Calculated properties

compound; symmetry; system; theory; remark; result
gas-phase reaction Zr(nPr)(OMe)3 → ZrH(OMe)3 + propene; -; -; PBE0-D3(BJ); -; "magnitude of the imaginary vibrational frequency at the first-order saddle point 352 1/cm; breaking C-H bond length in the transition state 1.785 angstrom; breaking Zr-C bond length in the transition state 2.515 angstrom; interatomic distance between zirconium and hydrogen in the transition state, for the bond that forms 1.912 angstrom"
α-alumina; -; niobium at the aluminum position, 1E20 defects/cc, defect charge +2, free-carrier scattering off; HSE06 (partly with r2SCAN force constants) + T-matrix and Boltzmann transport; the same calculation in r2SCAN missed its lab check on dopants that give free carriers; "average inverse relaxation time for phonon-defect scattering at 2 THz (mass term only) 0.55 ns⁻¹; average inverse relaxation time for phonon-defect scattering at 3 THz (mass term only) 4.2 ns⁻¹; average inverse relaxation time for phonon-defect scattering at 4 THz (mass term only) 27 ns⁻¹; average inverse relaxation time for phonon-defect scattering at 6 THz (mass term only) 200 ns⁻¹; average inverse relaxation time for phonon-defect scattering at 8 THz (mass term only) 81 ns⁻¹; average inverse relaxation time for phonon-defect scattering at 12 THz (mass term only) 40 ns⁻¹"
gaseous ZnCl2(CO); -; -; PBE0-D3(BJ); -; "permanent dipole moment 2.43 D; E_HOMO -8.83 eV; theoretical ΔE_HOMO-LUMO 6.59 eV; ZPE correction to the electronic energy 22.8 kJ mol⁻¹; standard molar entropy S°_m(298 K) 373 J/(mol K); strongest IR band position (harmonic) 2282 1/cm"
TiSi(210) surface reaction SiBr2N(CH3)2* → SiBrN(CH3)2* + Br* (Si-terminated slab, cell edges b < c < a); -; -; harmonic transition-state theory on r2SCAN+rVV10//rev-vdW-DF2; the same calculation in rev-vdW-DF2 missed its lab check on barriers; "log10 of the forward rate coefficient in s⁻¹ at 200 °C 12.2; log10 of the forward rate coefficient in s⁻¹ at 300 °C 12.3; log10 of the forward rate coefficient in s⁻¹ at 400 °C 12.3; base-10 logarithm of the per-site reverse rate constant in s⁻¹ at 300 °C and unit coverages 11.1"
O vacancy near the Al2O3/4H-SiC(0001) interface; -; 2.2 Å into the amorphous Al2O3 from interface 2, the C face, (000-1), of 4H-SiC against Al2O3, at a site bonded to 3 Al, Fermi level at the VBM of 4H-SiC, against O2 molecules; DFT (r2SCAN); "one site in one model; not checked against measurements"; formation energy, charge state 0 6.32 eV
the gas-phase reaction HfMe2 → HfMe + Me; -; -; r2SCAN-D4//PBE0-D3(BJ); "not checked against measurements; spin-orbit coupling is treated only roughly"; bond dissociation enthalpy at 298 K 296.9 kJ mol⁻¹
2H-WSe2; P63/mmc; vanadium (V, which isn't a vacancy) on W's site; DD-RSH-CAM; "not converged with the cell's size; less sure for a partly filled d or f shell; this method missed its lab check"; "(−/0) charge transition level above the VBM 0.36 eV; (−/0) charge transition level below the CBM 1.15 eV"
Ni(tmeda) adsorbed on Al/Ni-terminated NiAl(110); -; tmeda: tetramethylethylenediamine; rev-vdW-DF2; -; "sum of net atomic Bader charges over the adsorbate -0.06 e; work function change upon adsorption at one adsorbate per 0.94 nm² -1.99 eV; highest harmonic wavenumber of the adsorbate 3032 1/cm"
W(CO)6 adsorption on hydroxylated hexagonal La2O3(0001), OH coverage 10.0 nm⁻²; -; adsorbed without dissociation, 0.83/nm²; r2SCAN+rVV10; "one of several forms of this termination; the surface is metastable, as it has a lower form; a bond of the surface opens"; "shortest O-La bond length between adsorbate and surface 2.53 angstrom; shortest C-O bond length between adsorbate and surface 1.31 angstrom; shortest donor-H-to-acceptor distance in O-H···O hydrogen bonds from the surface 2.14 angstrom; largest W-C bond length change upon adsorption 0.174 angstrom; largest C-O bond length change upon adsorption 0.139 angstrom"
CCHO on Ir(111); -; -; rev-vdW-DF2; -; "sum of net atomic Bader charges over the adsorbate -0.39 e; work function change upon adsorption at one adsorbate per 1.03 nm² 0.28 eV; highest harmonic wavenumber of the adsorbate 2817 1/cm"
amorphous InGaZnO4 (a-InGaZnO4); -; "O atom (bonded to 3 Ga; 3.52 Å from the defect) at an O vacancy holding one H (charge -1; as H on metal; the missing O was bonded to 2 Ga and 1 Zn; nearest metals Zn at 1.6 Å, Ga at 1.8 Å, Ga at 1.9 Å, Zn at 3.2 Å and In at 3.3 Å)"; DFT (r2SCAN); "not checked against measurements; a learned potential made the glass; it may ionize in a larger cell; metals trap two of the electrons, and in HSE06 such forms are almost never as stable as charge +1; without the cell's charged background, about 0.2 eV higher per unit of positive charge; with the core hole its sign may differ"; "ΔE_B(O 1s, initial state) with respect to the pristine-film O average 0.42 eV; initial-state O 1s core-level binding energy shift relative to the same atom in the defect-free structure -0.04 eV"
Ru(0001) (clean surface); -; "reaction HfCp(NMe2)3 → Hf(C5H5)(NMe2)2* + NMe2* (HfCp(NMe2)3 = (cyclopentadienyl)tris(dimethylamido)hafnium) at a full inhibitor layer of CF3COOH (bound by CF3COOH → C2O2F3* + ½ H2; 6.3 per nm²), less one molecule per cell,, A = 1.57 nm², P = 10 Pa"; transition-state theory on optB88-vdW//r2SCAN+rVV10; "not checked against measurements; an unconfirmed saddle; the adsorbed precursor is ionized, so this holds only at about one per cell; the inhibitors move aside, over an unknown barrier; the product can fall back, so it assumes a further step that takes 1 s; with estimated vibrations"; "log10(r_net / s⁻¹) per site at 150 °C, competing reactions neglected -29.5; log10(r_net / s⁻¹) per site at 250 °C, competing reactions neglected -27.8; log10(r_net / s⁻¹) per site at 350 °C, competing reactions neglected -26.6"